Task: estimate the r²SCAN result for DyAl2Si2 in P-3m1 (remark: 4f moments left out).
Answer: magnetic moment 0.00 μB/atom

Task: estimate the r²SCAN result for Li₅ReN₄ in Pmmn (remark: without LO-TO splitting).
Answer: highest zone-center phonon 963 cm-1

Q: What does DD-r²SCANH with spin-orbit coupling give for ilmenite-type zinc metatitanate?
A: The calculated band gap is 5.24 eV.
In experiments on it, the band gap is 3.1 eV.

Q: What does r²SCAN give for Lu₃InZr₂F₂₀ in P1?
A: The magnetic moment is 0.00 μB/atom.

Task: estimate the r²SCAN+rVV10, for the best-conducting or the mean polarisation result for TiVSnC in P-3m1.
Answer: energy of the lowest plasmon for the best-conducting or the mean polarisation 16.96 eV

Q: What does r²SCAN give for Pt₃GeSi₅ in Imm2?
A: The energy above competing phases is 65 meV/atom and the states at Fermi level is 0.26 per eV per atom.

Q: What does at 0 K, r²SCAN give for LaBiAl₂O₆ in R3?
A: The largest clamped Pockels coefficient r is 13.24 pm/V, the clamped n³r in the best direction is 149.0 pm/V and the largest clamped n³r over the permittivity along the field is 3.38 pm/V.

Task: estimate the HSE06 result for sodium stannite (Na₂SnO₂) in Pbca.
Answer: calculated least direct gap 2.99 eV

Task: estimate the r²SCAN result for lithium hexafluorotitanate (Li₂TiF₆) in P-31m.
Answer: formation energy -3.51 eV/atom

Task: estimate the HSE06+D3 result for ZrBr₂Cl₂ in Cmmm.
Answer: volume 28.2 Å³/atom

Task: estimate the G0W0 with spin-orbit coupling result for Ca2AsCl in R-3m.
Answer: calculated band gap 2.60 eV

Q: What does optB88-vdW give for Pb₂In₂Te₃ in R-3m?
A: The volume is 34.4 Å³/atom.